{"compound": "monoclinic KTlSiS₃", "space_group": "C2/m", "method": "r²SCAN+rVV10 shifted to the HSE06 gap", "E_onset (direct absorption, α = 1/μm) [eV]": 3.52, "calculated absorption onset relative to the band gap [eV]": 0.57, "E_onset (direct absorption, α = 10/μm) [eV]": 3.73, "absorption coefficient at 589 nm from direct transitions [per μm]": 0.00, "theoretical maximum power conversion efficiency of a 0.5 μm thick solar cell from direct absorption [%]": 1.2}
{"compound": "tetragonal Ba₂DyUO₆", "space_group": "I4/m", "method": "r²SCAN+U shifted to the HSE06 gap", "remark": "4f levels left out", "E_onset (direct absorption, α = 1/μm) [eV]": 5.53, "calculated absorption onset relative to the band gap [eV]": 1.51, "E_onset (direct absorption, α = 10/μm) [eV]": 5.72, "absorption coefficient at 589 nm from direct transitions [per μm]": 0.00, "theoretical maximum power conversion efficiency of a 0.5 μm thick solar cell from direct absorption [%]": 0.0}
{"compound": "tetragonal ZnGaAlSe₄", "space_group": "I4̄", "method": "r²SCAN shifted to the HSE06 gap", "E_onset (direct absorption, α = 1/μm) [eV]": 3.03, "calculated absorption onset relative to the band gap [eV]": 0.03, "E_onset (direct absorption, α = 10/μm) [eV]": 3.75, "absorption coefficient at 589 nm from direct transitions [per μm]": 0.00, "theoretical maximum power conversion efficiency of a 0.5 μm thick solar cell from direct absorption [%]": 4.2}
{"compound": "monoclinic KGaCr₂O₈", "space_group": "C2/m", "method": "r²SCAN shifted to the HSE06 gap", "E_onset (direct absorption, α = 1/μm) [eV]": 3.88, "calculated absorption onset relative to the band gap [eV]": 0.14, "E_onset (direct absorption, α = 10/μm) [eV]": 4.03, "absorption coefficient at 589 nm from direct transitions [per μm]": 0.00, "theoretical maximum power conversion efficiency of a 0.5 μm thick solar cell from direct absorption [%]": 0.1}
{"compound": "orthorhombic Ba₂Pa₂O₇", "space_group": "Imma", "method": "r²SCAN shifted to the HSE06 gap with spin–orbit coupling", "E_onset (direct absorption, α = 1/μm) [eV]": 5.17, "calculated absorption onset relative to the band gap [eV]": 0.68, "E_onset (direct absorption, α = 10/μm) [eV]": 5.97, "absorption coefficient at 589 nm from direct transitions [per μm]": 0.00, "theoretical maximum power conversion efficiency of a 0.5 μm thick solar cell from direct absorption [%]": 0.0}
{"compound": "C6H12MgO14P2", "space_group": "P-1", "method": "r²SCAN+rVV10 shifted to the HSE06 gap", "E_onset (direct absorption, α = 1/μm) [eV]": 4.75, "calculated absorption onset relative to the band gap [eV]": 0.03, "E_onset (direct absorption, α = 10/μm) [eV]": 4.92, "absorption coefficient at 589 nm from direct transitions [per μm]": 0.00, "theoretical maximum power conversion efficiency of a 0.5 μm thick solar cell from direct absorption [%]": 0.0}
{"compound": "tetragonal NaFeF₆", "space_group": "P4₂nm", "method": "r²SCAN+U shifted to the HSE06 gap", "E_onset (direct absorption, α = 1/μm) [eV]": 4.25, "calculated absorption onset relative to the band gap [eV]": 0.29, "E_onset (direct absorption, α = 10/μm) [eV]": 4.66, "absorption coefficient at 589 nm from direct transitions [per μm]": 0.00, "theoretical maximum power conversion efficiency of a 0.5 μm thick solar cell from direct absorption [%]": 0.0}
{"compound": "KTl2TaSe4", "space_group": "I-42m", "method": "r²SCAN+rVV10 shifted to the HSE06 gap", "E_onset (direct absorption, α = 1/μm) [eV]": 2.99, "calculated absorption onset relative to the band gap [eV]": 0.18, "E_onset (direct absorption, α = 10/μm) [eV]": 3.22, "absorption coefficient at 589 nm from direct transitions [per μm]": 0.00, "theoretical maximum power conversion efficiency of a 0.5 μm thick solar cell from direct absorption [%]": 4.6}
{"compound": "rhombohedral Rb₂Ni(CO₃)₂", "space_group": "R3̄m", "method": "r²SCAN+U shifted to the HSE06 gap", "E_onset (direct absorption, α = 1/μm) [eV]": 5.06, "calculated absorption onset relative to the band gap [eV]": 0.50, "E_onset (direct absorption, α = 10/μm) [eV]": 6.00, "absorption coefficient at 589 nm from direct transitions [per μm]": 0.00, "theoretical maximum power conversion efficiency of a 0.5 μm thick solar cell from direct absorption [%]": 0.0}
{"compound": "monoclinic SiI₂Br", "space_group": "C2/m", "method": "r²SCAN+rVV10 shifted to the HSE06 gap", "E_onset (direct absorption, α = 1/μm) [eV]": 4.14, "calculated absorption onset relative to the band gap [eV]": 0.16, "E_onset (direct absorption, α = 10/μm) [eV]": 4.33, "absorption coefficient at 589 nm from direct transitions [per μm]": 0.00, "theoretical maximum power conversion efficiency of a 0.5 μm thick solar cell from direct absorption [%]": 0.0}
{"compound": "monoclinic Na₂ZnPt₂O₆", "space_group": "C2/m", "method": "r²SCAN shifted to the HSE06 gap", "E_onset (direct absorption, α = 1/μm) [eV]": 3.84, "calculated absorption onset relative to the band gap [eV]": 0.18, "E_onset (direct absorption, α = 10/μm) [eV]": 4.22, "absorption coefficient at 589 nm from direct transitions [per μm]": 0.00, "theoretical maximum power conversion efficiency of a 0.5 μm thick solar cell from direct absorption [%]": 0.2}
{"compound": "trigonal KCaSmBr₆", "space_group": "P3̄1c", "method": "r²SCAN+rVV10 shifted to the HSE06 gap", "remark": "4f levels left out", "E_onset (direct absorption, α = 1/μm) [eV]": 5.61, "calculated absorption onset relative to the band gap [eV]": 0.08, "E_onset (direct absorption, α = 10/μm) [eV]": 5.71, "absorption coefficient at 589 nm from direct transitions [per μm]": 0.00, "theoretical maximum power conversion efficiency of a 0.5 μm thick solar cell from direct absorption [%]": 0.0}
{"compound": "monoclinic Ca₃SeO₆", "space_group": "P2₁/c", "method": "r²SCAN shifted to the HSE06 gap", "E_onset (direct absorption, α = 1/μm) [eV]": 5.26, "calculated absorption onset relative to the band gap [eV]": 0.45, "E_onset (direct absorption, α = 10/μm) [eV]": 5.77, "absorption coefficient at 589 nm from direct transitions [per μm]": 0.00, "theoretical maximum power conversion efficiency of a 0.5 μm thick solar cell from direct absorption [%]": 0.0}
{"compound": "tetragonal Li₂GdDyF₈", "space_group": "I4̄", "method": "r²SCAN shifted to the HSE06 gap", "remark": "4f levels left out", "E_onset (direct absorption, α = 1/μm) [eV]": 10.14, "calculated absorption onset relative to the band gap [eV]": 0.04, "E_onset (direct absorption, α = 10/μm) [eV]": 11.69, "absorption coefficient at 589 nm from direct transitions [per μm]": 0.00, "theoretical maximum power conversion efficiency of a 0.5 μm thick solar cell from direct absorption [%]": 0.0}
{"compound": "hexagonal Na₃La₉O₃(BO₃)₈", "space_group": "P6̄2m", "method": "r²SCAN shifted to the HSE06 gap", "E_onset (direct absorption, α = 1/μm) [eV]": 6.12, "calculated absorption onset relative to the band gap [eV]": 0.43, "E_onset (direct absorption, α = 10/μm) [eV]": 6.60, "absorption coefficient at 589 nm from direct transitions [per μm]": 0.00, "theoretical maximum power conversion efficiency of a 0.5 μm thick solar cell from direct absorption [%]": 0.0}
{"compound": "monoclinic Y(CN₂)F", "space_group": "P2₁/m", "method": "r²SCAN shifted to the HSE06 gap", "E_onset (direct absorption, α = 1/μm) [eV]": 4.81, "calculated absorption onset relative to the band gap [eV]": 0.25, "E_onset (direct absorption, α = 10/μm) [eV]": 5.45, "absorption coefficient at 589 nm from direct transitions [per μm]": 0.00, "theoretical maximum power conversion efficiency of a 0.5 μm thick solar cell from direct absorption [%]": 0.0}
{"compound": "orthorhombic Cs₂KNaTe₂", "space_group": "Ibam", "method": "r²SCAN+rVV10 shifted to the HSE06 gap", "E_onset (direct absorption, α = 1/μm) [eV]": 3.02, "calculated absorption onset relative to the band gap [eV]": 0.13, "E_onset (direct absorption, α = 10/μm) [eV]": 3.55, "absorption coefficient at 589 nm from direct transitions [per μm]": 0.00, "theoretical maximum power conversion efficiency of a 0.5 μm thick solar cell from direct absorption [%]": 4.1}
{"compound": "rhombohedral Tl₂ZnGeCl₆", "space_group": "R3̄", "method": "r²SCAN+rVV10 shifted to the HSE06 gap", "E_onset (direct absorption, α = 1/μm) [eV]": 3.57, "calculated absorption onset relative to the band gap [eV]": 0.67, "E_onset (direct absorption, α = 10/μm) [eV]": 3.61, "absorption coefficient at 589 nm from direct transitions [per μm]": 0.00, "theoretical maximum power conversion efficiency of a 0.5 μm thick solar cell from direct absorption [%]": 0.8}
{"compound": "monoclinic C₂H₅O₃Re", "space_group": "P2₁/c", "method": "r²SCAN+rVV10 shifted to the HSE06 gap", "E_onset (direct absorption, α = 1/μm) [eV]": 5.12, "calculated absorption onset relative to the band gap [eV]": 0.07, "E_onset (direct absorption, α = 10/μm) [eV]": 5.21, "absorption coefficient at 589 nm from direct transitions [per μm]": 0.00, "theoretical maximum power conversion efficiency of a 0.5 μm thick solar cell from direct absorption [%]": 0.0}
{"compound": "triclinic C₂₈H₂₄Cd₂N₆O₁₂", "space_group": "P1̄", "method": "r²SCAN+rVV10 shifted to the HSE06 gap", "E_onset (direct absorption, α = 1/μm) [eV]": 3.74, "calculated absorption onset relative to the band gap [eV]": 0.02, "E_onset (direct absorption, α = 10/μm) [eV]": 4.02, "absorption coefficient at 589 nm from direct transitions [per μm]": 0.00, "theoretical maximum power conversion efficiency of a 0.5 μm thick solar cell from direct absorption [%]": 0.4}
{"compound": "rhombohedral BiInO₃", "space_group": "R3c", "method": "r²SCAN shifted to the HSE06 gap", "E_onset (direct absorption, α = 1/μm) [eV]": 4.43, "calculated absorption onset relative to the band gap [eV]": 0.18, "E_onset (direct absorption, α = 10/μm) [eV]": 4.46, "absorption coefficient at 589 nm from direct transitions [per μm]": 0.00, "theoretical maximum power conversion efficiency of a 0.5 μm thick solar cell from direct absorption [%]": 0.0}
{"compound": "monoclinic C₄H₄ILiO₅", "space_group": "P2₁/c", "method": "r²SCAN+rVV10 shifted to the HSE06 gap", "E_onset (direct absorption, α = 1/μm) [eV]": 3.65, "calculated absorption onset relative to the band gap [eV]": 0.11, "E_onset (direct absorption, α = 10/μm) [eV]": 3.77, "absorption coefficient at 589 nm from direct transitions [per μm]": 0.00, "theoretical maximum power conversion efficiency of a 0.5 μm thick solar cell from direct absorption [%]": 0.7}
{"compound": "rhombohedral CaCr₂HfO₆", "space_group": "R3", "method": "r²SCAN+U shifted to the HSE06 gap", "E_onset (direct absorption, α = 1/μm) [eV]": 4.66, "calculated absorption onset relative to the band gap [eV]": 0.07, "E_onset (direct absorption, α = 10/μm) [eV]": 4.74, "absorption coefficient at 589 nm from direct transitions [per μm]": 0.00, "theoretical maximum power conversion efficiency of a 0.5 μm thick solar cell from direct absorption [%]": 0.0}
{"compound": "monoclinic C₁₆H₁₀O₆", "space_group": "P2₁/c", "method": "r²SCAN+rVV10 shifted to the HSE06 gap", "E_onset (direct absorption, α = 1/μm) [eV]": 4.65, "calculated absorption onset relative to the band gap [eV]": 0.08, "E_onset (direct absorption, α = 10/μm) [eV]": 4.71, "absorption coefficient at 589 nm from direct transitions [per μm]": 0.00, "theoretical maximum power conversion efficiency of a 0.5 μm thick solar cell from direct absorption [%]": 0.0}